* AlN(0001) with 3/4 ML of F (1 ML = one per top-layer Al atom), surface Al atom (bonded to 3 N, and to C and Zn of the adsorbate; 1.7 Å below the adsorbate-free surface's top heavy atom; one of 2 alike) beside intact adsorbed ZnEt2, coverage 1.00 per nm²: PBEsol ΔSCF on r2SCAN+rVV10 geometries (remark: its lab check passed, but had no case like this; the slab has an unscreened polarization field; the slab's own field lowers the top's lines by roughly 0.55 eV against the substrate's; at best metastable, as a reacted form is lower; a bond of the surface opens) core-level Al 2p3/2 binding-energy shift (relative to the substrate's own line) 0.14 eV
* amorphous In-Ga oxide (In:Ga = 2:1), In atom (bonded to 6 O at 2.06 to 2.64 Å), defect-free, quenched sample 7: r2SCAN with semicore states (remark: such values missed their lab check, which had only other elements; a learned potential made the glass) quadrupole coupling C_Q of ¹¹⁵In 257 MHz
* F in-diffusion at the Ni-terminated δ-Ni2Si(100) surface, axes b < a < c, the most weakly bound atom of an adsorbed layer of 9.6 F atoms/nm² (5 per cell), with the others left on the surface, from its most stable site on the surface to that up to 2.15 Å deep: r2SCAN+rVV10 + harmonic transition-state theory on rescaled rev-vdW-DF2 geometries and vibrations (remark: not checked against measurements; the layer reconstructs the surface, and other reconstructions may be lower; metastable, as a structure with another adatom moved lies lower; the saddle leads to a state with another adatom moved) log10 of the rate constant in s⁻¹ (200 °C) -17.8, log10 of the rate constant in s⁻¹ (300 °C) -12.4, log10 of the rate constant in s⁻¹ (400 °C) -8.7
* amorphous Al2O3 between W(110) electrodes with 6.2 more O per nm², Al atom (bonded to 5 O at 1.81 to 1.95 Å; bonded to the added O; 3.0 Å into the amorphous Al2O3 from the electrode's outer plane) at interstitial O (1.3 Å outside the electrode's outer plane) in a stack: r2SCAN ΔSCF (remark: atoms' shifts narrowly missed their lab check; one small model of the interface; the stack has a lower, rebuilt form; the shift's zero is unsure by a few tenths of an eV; the frozen core made Al's shifts 12% off in test molecules) core-level Al 2p binding-energy shift (relative to the mean line 3 to 5.5 Å from the metal in the amorphous Al2O3 without the defect) -0.02 eV
* the reaction HCOOH* → CHOH* + O* on Ru(10-15) precovered with 5.9 C2H5 per nm², 1.35 nm² cell: rev-vdW-DF2 (remark: this method missed its lab check on clean surfaces' barriers; the layer rearranges into a higher form than its reference, and a lower one may exist; the layer rearranges into a lower form than its reference; the layer has a lower arrangement that the search missed; the search may have missed a lower arrangement of the layer) reverse activation barrier from the separately adsorbed products 1.62 eV
* interstitial W in OSG (SiCOH) (a quarter of bridging linkages CH2), charge +1, mean over cells: r2SCAN+rVV10 on r2SCAN geometries (remark: not checked against measurements; the glass is a bond-switching model; a lower path may be missing; an electronic state is unsure; a saddle is unconfirmed) barrier to migrate 10 Å from its lowest site 4.25 eV
* interstitial F in amorphous Ga-Zn oxide (Ga:Zn = 1:5), at a site where it rests at charge -1 as a fluoride ion, with F bonded to Ga at 2.00 Å, Zn at 2.04 Å, Zn at 2.30 Å, Fermi level at the conduction band minimum, against ½F2: HSE06 (remark: a learned potential made the glass; not checked against measurements; one site in one model) formation energy (charge -1) -3.66 eV
* beta-silicon nitride, vacancy-B pair (V_N–B_Si), on the N site with 3 Si neighbours at a mean 1.73 Å, net spin 0 μB at charge +2 and 1 μB at charge +1: DD-r2SCAN (remark: one charge is never the lowest (negative U)) transition level above valence band (+2/+1) 2.09 eV, transition level below conduction band (+2/+1) 4.86 eV
* Ge(110) with a single fluorine atom chemisorbed on each first-layer germanium atom, etch step (*Ge)(*GeF)2GeF + H2O(g) → (*Ge)(*GeF)GeF(OH) + *GeHF (H2O breaking the Ge-Ge chain bond), 1.36 nm² cell: RPBE//r2SCAN+rVV10 (remark: not checked against measurements) adsorption energy before reaction (negative if bound) -0.11 eV, reaction energy (from the separated reactants to the product) 1.28 eV
* amorphous InGaZnO_x (In/Ga/Zn molar ratio 2/3/1), In atom (bonded to 6 O; 3.92 Å from the defect) at an O vacancy with one H 2.9 Å away (charge -1; as H on metal; the missing O was bonded to 2 In and 2 Ga; the metals nearest to the vacant site are Zn at 0.9 Å, In at 2.2 Å, In at 2.4 Å, Ga at 2.6 Å and Zn at 3.4 Å): HSE06 on r2SCAN geometries (remark: such values missed their lab check, which had only other elements; a learned potential made the glass; metals trap two of the electrons, and in HSE06 such forms are almost never as stable as charge +1) quadrupole coupling C_Q of ¹¹⁵In -142 MHz
* gaseous CrO2(OH)(OtBu), name: (tert-butoxo)(hydroxo)dioxochromium: ωB97M-V//ωB97X-D3(BJ) (remark: not checked against measurements; the double hybrid and the other functionals disagree) vertical ionization energy 10.54 eV, vertical electron affinity 2.07 eV, adiabatic electron affinity 2.92 eV, anion vertical detachment energy 3.86 eV
* the transition state of the gas-phase abstraction Si(OCH3)4 + NH2 → Si(OCH2)(OCH3)3 + NH3, doublet path: ωB97X-D3(BJ) C-H distance (breaking bond) 1.29 Å, C-H Mayer bond order (breaking bond) 0.62, N-H distance (forming bond) 1.32 Å, N-H Mayer bond order (forming bond) 0.48
* dimolybdenum nitride (space group I41/amd, No. 141), interstitial Sb (Sb_i): PBEsol on r2SCAN geometries (remark: not checked against measurements; the host's order may not be its lowest; the perfect host can distort, which makes this less sure) solution energy (against bulk Sb) 7.22 eV
* W at the coincidence interface of Rh(111) with Ti(0001), one solute atom per 1.00 nm², matched at 16:13 surface cells, rotated by 13.9°, Ti strained by 1.6% and 1.6%: r2SCAN (remark: not checked against measurements; an idealized interface, with no sites tried inside the Ti; the conductor would break within itself first) free-surface segregation energy from a substitutional site in bulk Rh (negative if bound) (solute on the Rh fracture surface) -0.30 eV
* α-PbO2-type TiO2 with 4 P for Ti and 1 Ti vacancy in 12 formula units, lowest arrangement found, stress-free, space group P1: HSE06 on r2SCAN+rVV10 geometries (remark: not checked against measurements; the α-PbO2-type cell is probably only metastable; the α-PbO2-type cell is partly reconstructed; the α-PbO2-type cell's phonons weren't tested) calculated band gap 4.27 eV
* Ga2O3 (amorphous), Ga atom (bonded to 4 O at 1.83 to 1.91 Å) (the lower in coupling of 2 such), defect-free, quenched sample 6: LAK on r2SCAN geometries (remark: such values missed their lab check; a learned potential made the glass) quadrupole coupling C_Q of ⁷¹Ga 24.1 MHz
* Zr on 1L 1T-ZrS2 (one adsorbed atom): rev-vdW-DF2 (remark: the same calculation in r2SCAN+rVV10 missed its lab check on barriers) hopping diffusion barrier in the easiest direction 0.945 eV
* Mg3CdTe4 (space group P-43m, No. 215), interstitial Mo (Mo_i), an ordered alloy: DD-RSH-CAM (remark: a lower state may be missing; this method missed its lab check on levels) zero phonon line (electron capture at charge +2) 2.21 eV, relaxation energy (electron capture at charge +2) 0.73 eV, emission peak if radiative (electron capture at charge +2) 1.47 eV, emission width at 300 K (electron capture at charge +2) 0.46 eV
* Si–O bond hydrolysis of Si(SiH3)3–OH (Si cluster model) in water, 3 further explicit waters, in pure water, a second alternative to the lowest path found, associative path: PBE0-D3(BJ)/SMD//B3LYP-D4 (remark: this method missed its lab check) Gibbs energy barrier at 25 °C (largest rise from the reactants or any minimum reached first) 97.8 kJ/mol
* amorphous phase of InGaZnO4 (270 K/ps quench), O atom (bonded to 2 In and 1 Zn; 2.98 Å from the defect) at two interstitial H from a split H2 (charge 0; as one H on metal and a hydroxyl; the metals nearest to either H are Zn at 1.7 Å, In at 2.1 Å, Zn at 2.5 Å, Zn at 2.5 Å and In at 2.7 Å): LAK on r2SCAN geometries (remark: such values missed their lab check; a learned potential made the glass) quadrupole coupling C_Q of ¹⁷O 3.91 MHz
* HZO (space group Pc, No. 7), Ag substituting for Hf (Ag_Hf), net spin 1 μB at charge 0 and 0 μB at charge -1: HSE06 transition level above valence band (0/-1) 1.16 eV, transition level below conduction band (0/-1) 4.46 eV
* monoclinic hafnia (space group P21/c, No. 14), H-Sc pair (H_i–Sc_Hf), charge +1, spin 1/2, about C1 symmetry, nucleus: Hf with 7 O at 2.02 to 2.26 Å, 2.15 Å from the atom with the most spin: r2SCAN on HSE06 geometries (remark: the isotropic part lacks core polarization) isotropic ¹⁷⁷Hf hyperfine coupling a -18.2 MHz, axial ¹⁷⁷Hf hyperfine coupling b (A∥ = a + 2b) -0.60 MHz
* TaCl5* + H* → TaCl4* + HCl* at the Si-terminated (10-12) facet of TaSi2 with 13.8 H per nm² already preadsorbed, 1.53 nm² cell: harmonic transition-state theory on rev-vdW-DF2 (remark: this method missed its lab check on clean surfaces' barriers; the surface itself rearranges; the layer rearranges into a higher form than its reference, and a lower one may exist; the barrier may be too low, as DFT didn't follow the whole path; DFT didn't follow the whole path; may be too fast, as any rise to the separated fragments isn't counted) log10 of the forward rate constant in s⁻¹ (200 °C, per site at unit coverages) -6.3, log10 of the forward rate constant in s⁻¹ (300 °C, per site at unit coverages) -2.8, log10 of the forward rate constant in s⁻¹ (400 °C, per site at unit coverages) -0.4
* A-lanthana, N substituting for O (N_O), net spin 2 μB at charge +3 and 1 μB at charge +2: DD-r2SCAN + one-dimensional multiphonon theory with HSE06 coupling (remark: one charge is never the lowest (negative U); the host also self-traps holes; such values missed their lab check badly, and real capture can be far faster) direct multiphonon capture cross-section at 300 K (hole capture at charge +2) 5.2e-19 cm²